Simulation summary

At the PBEsol level, AgAu3In2Sn3 (space group P3m1, No. 156) shows an enthalpy of formation of -0.19 eV per atom. At the HSE06 level, CuInPd2 (space group P4/mmm, No. 123) shows an enthalpy of formation of -0.57 eV per atom. According to r2SCAN, Cr4Ir4Ru (space group Imm2, No. 44) has an enthalpy of formation of 0.06 eV per atom. According to PBEsol, F6InNaSn (space group P312, No. 149) has an enthalpy of formation of -2.41 eV per atom. According to AM05, GeHf2Si3 (space group Amm2, No. 38) (remark: doubtful: it includes the strain energy of another functional's geometry) has an enthalpy of formation of -0.64 eV per atom. According to vdW-DF2, Al2PtRh (space group P4/mmm, No. 123) has an enthalpy of formation of -0.95 eV per atom. According to SCAN, La3LiMg3Pt2 (space group P-62m, No. 189) (remark: doubtful: it includes the strain energy of another functional's geometry) has an enthalpy of formation of -0.73 eV per atom. According to LDA, CCuNb2S2 (space group P3m1, No. 156) (remark: doubtful: it includes the strain energy of another functional's geometry) has an enthalpy of formation of -0.87 eV per atom. At the LAK level, rhombohedral LaNiO3 (remark: doubtful: it includes the strain energy of another functional's geometry) shows an enthalpy of formation of -2.57 eV per atom. According to r2SCAN, SSe3SiSn2 (space group Cm, No. 8) (Cm site ordering, fraction of unlike pairs = 33%) has an enthalpy of formation of -0.45 eV per atom. At the MS-B86bl level, Ni3Pt5 (space group Cmmm, No. 65) (remark: doubtful: it includes the strain energy of another functional's geometry) shows an enthalpy of formation of -0.10 eV per atom. At the LDA level, MgPd5Al4 (space group P4/mmm) (remark: doubtful: it includes the strain energy of another functional's geometry) shows an enthalpy of formation of -0.88 eV per atom. According to r2SCAN, C4Hf2TaW (space group C2/m, No. 12) has an enthalpy of formation of -0.78 eV per atom. At the PET-OMAD-S (machine-learned potential) level, Ag4Lu (space group I4/m, No. 87) shows an enthalpy of formation of -0.18 eV per atom. At the PBEsol level, Ag3AuHg2O8 (space group P-1, No. 2) (remark: doubtful: two programs disagree under PBEsol) shows an enthalpy of formation of -0.18 eV per atom. According to r2SCAN+D3(BJ), C6H8N2O4 (space group P21/c, No. 14) has an enthalpy of formation of -0.47 eV per atom. According to PBEsol, Ag6Pd (space group R-3m, No. 166) has an enthalpy of formation of 0.01 eV per atom. At the PET-MAD-S 1.6 (machine-learned potential) level, Rb2Si3Te5 (space group C2/m, No. 12) shows an enthalpy of formation of -0.35 eV per atom. At the r2SCAN-L level, AuPd2Te6 (space group P-31m, No. 162) (remark: doubtful: it includes the strain energy of another functional's geometry) shows an enthalpy of formation of -0.21 eV per atom. At the r2SCAN level, GdSn (space group Pm-3m, No. 221) shows an enthalpy of formation of -0.60 eV per atom. At the mBEEF level, CoCuRuTi (space group Pmmm, No. 47) (remark: doubtful: it includes the strain energy of another functional's geometry) shows an enthalpy of formation of -0.30 eV per atom. According to HSE06, Al3Au4La (space group P4/mmm, No. 123) has an enthalpy of formation of -0.57 eV per atom. At the rVV10 level, S5Se3Ta4 (space group Cm, No. 8) (Cm site ordering, fraction of unlike pairs = 50%) shows an enthalpy of formation of -0.97 eV per atom. According to r2SCAN, Sc2CoGaGe (space group C2/m) has an enthalpy of formation of -0.68 eV per atom. According to r2SCAN+rVV10, CdPb6Se7 (space group I4/mmm, No. 139) (remark: doubtful: it includes the strain energy of another functional's geometry) has an enthalpy of formation of -0.66 eV per atom. According to PBEsol, GeHgO3 (space group R-3c, No. 167) has an enthalpy of formation of -1.09 eV per atom. According to r2SCAN, Cl6NbRb (space group C2/m, No. 12) has an enthalpy of formation of -1.74 eV per atom. According to PBEsol, FeO6ScTi2 (space group R3, No. 146) has an enthalpy of formation of -2.80 eV per atom. According to HSE06, PRuTa (space group Pnma, No. 62) (remark: doubtful: it includes the strain energy of another functional's geometry) has an enthalpy of formation of -0.99 eV per atom. At the LDA level, In2Sb2Se3Te3 (space group P2/m, No. 10) shows an enthalpy of formation of -0.26 eV per atom. According to PBEsol, MnPtNi2 (space group P4/mmm) has an enthalpy of formation of -0.20 eV per atom. At the r2SCAN level, Ta2Pt2AlIn (space group P-4m2) shows an enthalpy of formation of -0.64 eV per atom.